First-principles data

| Formula | Space group | Functional | r2SCAN+SOC band gap [eV] |
|---|---|---|---|
| Pb2HgO2Br2 | No. 12 | r²SCAN with spin–orbit coupling | 2.22 |
| BaCaGeS4 | No. 11 | r²SCAN with spin–orbit coupling | 2.83 |